When an In atom (bonded to 5 O; 3.55 Å from the defect) at interstitial H (charge -1; as H on metal; nearest metals Zn at 1.7 Å, In at 1.9 Å, Zn at 2.6 Å, Zn at 3.4 Å and Ga at 3.4 Å) in a-InGaZnO4 is calculated with HSE06 on r2SCAN geometries (remark: such values missed their lab check, which had only other elements; a learned potential made the glass; usually not the lowest form at this charge), the quadrupole coupling C_Q of ¹¹⁵In is 129 MHz.